Simulation summary

We ran r2SCAN+rVV10 with HSE06 band edges on the cubic PbSe(110)/orthorhombic GdAlO3(001) heterojunction (remark: 4f levels left out) and found that its hole barrier from PbSe into GdAlO3 is 2.89 eV.
We ran r2SCAN+rVV10 with HSE06 band edges on the tetragonal Sr2ZnN2(001)/monoclinic InGa3N4(010) [wurtzite (11-20)] heterojunction and found that its hole barrier from Sr2ZnN2 into InGa3N4 is -0.35 eV and its electron barrier from InGa3N4 into Sr2ZnN2 is -0.92 eV.